r2SCAN gives δ-MoN (P63mc) (at 10 GPa) a (V − V_0)/V_0 of -2.685 %.
r2SCAN+D3(BJ) predicts that C28H24N2O4S4 (P-1, no. 2) (at 2 GPa) (remark: doubtful: two programs disagree under rVV10) has a (V − V_0)/V_0 of -9.739 %.
r2SCAN predicts that stannite Cu2ZnGeSe4 (at 0.5 GPa) has a (V − V_0)/V_0 of -0.700 %.
r2SCAN gives Ti2ZrRuN4 (titanium zirconium ruthenium nitride) (P-6m2, no. 187) (at 9 GPa) a (V − V_0)/V_0 of -3.342 %.
r2SCAN+D3(BJ) gives SnPt3S4Se4 (P3m1, no. 156) (at 0.5 GPa) a (V − V_0)/V_0 of -1.795 %.
r2SCAN+rVV10 predicts that In4Al2N3Sb3 (P3m1, no. 156) (at 0.5 GPa) has a (V − V_0)/V_0 of -1.046 %.
r2SCAN predicts that TiMnO3-II (at 2.5 GPa) has a (V − V_0)/V_0 of -1.346 %.
r2SCAN+rVV10 predicts that ordered SnZnTe0.5S0.5Se (P3m1, no. 156) (at 4 GPa) has a (V − V_0)/V_0 of -10.10 %.
r2SCAN gives ZrTiIr4Cu2 (P4/mmm) (at 8 GPa) a (V − V_0)/V_0 of -2.979 %.
r2SCAN gives Ru2Ir9Co (P4/mmm) (at 4.5 GPa) a (V − V_0)/V_0 of -1.247 %.
r2SCAN+D3(BJ) predicts that Bi3Se4 (bismuth selenide) (R-3m, no. 166) (at 2 GPa) has a (V − V_0)/V_0 of -4.949 %.
r2SCAN+D3(BJ) predicts that HgBr2 (mercury bromide) (Cmc21, no. 36) (at 1.5 GPa) (remark: doubtful) has a (V − V_0)/V_0 of -9.498 %.
r2SCAN gives B2Al5As4Bi3 (R3m) (at 4 GPa) a (V − V_0)/V_0 of -5.324 %.
r2SCAN predicts that Pd2AgCu2In (P-6m2) (at 12 GPa) has a (V − V_0)/V_0 of -6.959 %.
r2SCAN gives MoSiC2 (P-4m2, no. 115) (at 2.5 GPa) a (V − V_0)/V_0 of -1.143 %.
r2SCAN predicts that Zr4SiN5 (R-3m) (at 2 GPa) has a (V − V_0)/V_0 of -0.797 %.